Computed values

We ran HSE06 on the (001) face of CrPSe3 in #11 (PSe termination above 2 Se, from the bulk band edges) and found that its VBM depth below vacuum is 5.31 eV. We ran r2SCAN with HSE06 band edges on a C atom occupying an O lattice site (C_O) in laurionite-type lead iodide hydroxide (remark: further charges may be stable) and found that its ε(−1/−2) − Ev is 2.13 eV and its Ec − ε(−1/−2) is 1.55 eV. When the random-alloy phase of (InxGd1−x)2O3 (x = 0.75) in #206 is calculated with r2SCAN, the mean absolute spin magnetic moment within Gd atomic spheres is 6.83 μ_B. We ran HSE06 on Pb on Zn's site in ZnInGaO4 in R3m (remark: further charges may be stable) and found that its zero-phonon line energy E_ZPL for capture of a hole by the defect with charge +1 is 1.99 eV, its Franck–Condon relaxation energy on hole trapping by the +1 charge state is 1.00 eV, its mean phonon energy ħω for hole capture at q = +1 is 63 meV, its lower-bound estimate of the Huang–Rhys parameter S for hole trapping in charge state +1 is 15.8, its classical barrier ΔEb for non-radiative hole capture in the +1 charge state is 0.24 eV and its emission peak energy for radiative hole capture in charge state +1 is 0.99 eV. We ran r2SCAN+rVV10 with HSE06 band edges on Mg on Cu's site in KCu2NbSe4 in Ama2 (site 4a at 0 0 0.26, in the growth that favours it most) and found that its E_form (EF at midgap) is 1.43 eV. When the (010) face of Ca2PtRhO6 in #12 (Ca2PtRhO6 termination above Ca2PtRhO6, from the bulk band edges) is calculated with r2SCAN, the VBM depth below vacuum is 4.50 eV. We ran r2SCAN+rVV10 with HSE06 band edges on a Bi antisite on the In site (Bi_In) in BiInS3 in #11 (growth conditions giving the lowest defect formation energy) (remark: further charges may be stable) and found that its defect formation energy of the +2 charge state for EF at the valence band edge is 0.25 eV and its defect formation energy of the 0 charge state for EF at the valence band edge is 0.19 eV. When the (10-10) face of CaP (calcium monophosphide) in #189 (Ca termination above 2 P, Ca and Ca2P2) is calculated with r2SCAN, the outward relaxation of surface Ca atoms relative to the slab center is -0.20 Å.